With r²SCAN+rVV10, we obtain for a single Mn adatom on Au(111) with both in-plane lattice constants reduced by 3% (remark: the adatom is metastable, as it's lower once it enters or rearranges the surface) a shortest adatom–Au bond length at the global-minimum site of 2.58 Å, a height h at the preferred adsorption site, above the top atom of the clean surface of 1.98 Å, a net atomic charge from Bader analysis at the most stable site of 0.87 e and a magnitude of the Hirshfeld atomic spin population N↑ − N↓ of the adatom at the minimum-energy site of 4.90 μ_B.